First-principles data

## W3FeCo4 (I4/mmm)
GGA-PBEsol results
bulk modulus: 290 GPa

## In3Al2Sb4As (Imm2)
B3PW91 results
calculated band gap: 1.09 eV

## intermetallic Ti3Co2Au3 (P-62m)
PBEsol+DMFT results
largest lasting moment of a d shell in the paramagnet: 0.147 μB
largest instantaneous moment of a d shell: 1.632 μB
mass enhancement of the quasiparticles: 1.226

## LaSb (lanthanum antimonide) (F-43m)
RPA@r2SCAN results
energy relative to the Pm-3m structure: 300.9 meV/atom

## KU2Te6 (Immm)
GGA-PBEsol results
volume: 32.3 Å³/atom

## intermetallic Cd7Sn2 (P-31m)
MACE-MPA-0 (machine-learned potential) results
lowest optical phonon at the zone centre (negative if imaginary): 18.52 cm⁻¹

## Lu2Pd3ZnSi4 (lutetium palladium zinc silicide) (P-4m2)
r²SCAN results
bulk modulus: 137 GPa

## RbYIn2Br6 (rubidium yttrium indium bromide) (R3), biaxially strained by -0.8% in the (10-10) plane
SevenNet-l3i5 (machine-learned potential) results
energy relative to the unstrained cell: 0.040 meV/atom
mean in-plane stress, positive in tension: -0.021 GPa

## Al2Ca2Se3Te2 (P-3m1)
PET-OMAD-S+D3(BJ) (machine-learned potential) results
volume: 27.0 Å³/atom

## intermetallic La6Cu2ZnAg3 (I4mm)
r²SCAN results
density of states within about 0.4 eV of the Fermi level: 0.958 states/eV per atom

## Hg3Mg2SeSTe3 (C2221), same cell size and shape as Mg2Cd3SeSTe3
GW (G0W0@r2SCAN) results
calculated band gap: 1.03 eV

## Ti6MnCo (I4/mmm), at 3 GPa
r²SCAN results
calculated band gap: 0.00 eV